Calculated properties

1. polar orthorhombic HfO$_2$ (space group Pca2$_1$), Si$_\text{Hf}$-Y$_\text{Hf}$ associate, spin-1/2 center with charge 0 and roughly C1 symmetry: r²SCAN on HSE06 geometries (remark: a lower, rearranged state exists; the electron may be partly the host's own) net spin on all the Hf atoms -0.03 electrons, net spin on all the O atoms 1.03 electrons, net spin on all the Si atoms 0.00 electrons, net spin on all the Y atoms 0.00 electrons